Simulation summary

O vacancy near the amorphous-Al₂O₃/bixbyite-In₂O₃(001) interface, in the amorphous Al₂O₃, 0.1 Å away from interface 1 | TASK (remark: one site in one model; a nearby site is lower; a lower state of another sort isn't counted; includes a wider rearrangement of the stack; a lower structure may be missing; the same calculation in HSE06 missed its lab check) | EV-referenced ε(+2/0) of bixbyite In₂O₃ 2.04 eV